Computed values

Pd4Ag2Au (C2) was studied in EAM (force field), where its transverse speed of sound in a polycrystal equals 1.767 km/s and its elastic Debye temperature equals 238.1 K.

A neutral Pt-on-Ga antisite (site 1 of 3) in Ca2Pt3InGa4 (P-4m2) (30-atom cell, from the pure elements) was studied in HSE06 (remark: doubtful: it includes the strain energy of another functional's geometry), where its defect formation energy equals 0.73 eV.